Simulation summary

Crystal & Symmetry & Method & net magnetization [Bohr magnetons per atom] \\
\hline
MnCs$_{2}$F$_{5}$ & P4/mmm, no. 123 & r2SCAN+U & 0.00 \\
MoTi & Amm2, no. 38 & r2SCAN & 0.00 \\
trirutile Cr$_{2}$TeO$_{6}$ & - & r2SCAN+U & 0.00 \\
SnCoTeO$_{6}$ & P-31c, no. 163 & r2SCAN+U & 0.00 \\
IrCoMn$_{6}$ & Amm2, no. 38 & r2SCAN & 1.08 \\
PtCo$_{3}$ & I4/mmm, no. 139 & r2SCAN & 1.56 \\
Ce2CuRbTe4 & No. 63 & r2SCAN+rVV10 & 0.00 \\
Al$_{2}$FeNb & P4/mmm, no. 123 & r2SCAN & 0.00 \\
AlCo$_{5}$Y$_{12}$ & Immm, no. 71 & r2SCAN & 0.00 \\
Ba2MnCrO6 & C2/m & r2SCAN+U & 0.10 \\
PtY$_{6}$Te$_{3}$Se$_{2}$ & C2/m, no. 12 & r2SCAN+rVV10 & 0.04 \\
ScNiKS$_{3}$ & P2$_{1}$/m, no. 11 & r2SCAN & 0.00 \\
CsVSe2S & P-1 & r2SCAN+rVV10 & 0.00 \\
Cu$_{3}$RaO$_{4}$ & Cmmm, no. 65 & r2SCAN+U & 0.00 \\
IrYLa$_{2}$ & Pnma, no. 62 & r2SCAN & 0.11 \\
Pu$_{2}$RbCs$_{3}$Br$_{9}$ & C2/m, no. 12 & r2SCAN+U & 0.73 \\
perovskite RuPbO$_{3}$ & Pnma, no. 62 & r2SCAN & 0.40 \\
Co$_{2}$HAsO$_{6}$ & P1, no. 1 & r2SCAN+U & 0.00 \\
Fe2Cr3O12 & P-1 & r2SCAN+U & 0.00 \\
Ir$_{3}$RhY$_{4}$ & P4/mmm, no. 123 & r2SCAN & 0.03 \\
Al$_{2}$NiY$_{3}$ & Pnma, no. 62 & r2SCAN & 0.10 \\
RuCs$_{3}$Cl$_{7}$ & P4/mbm, no. 127 & r2SCAN+rVV10 & 0.00 \\
SnAuPd$_{14}$ & Amm2, no. 38 & r2SCAN & 0.19 \\
Ni3Ga2Te2 & R-3m & r2SCAN & 0.00 \\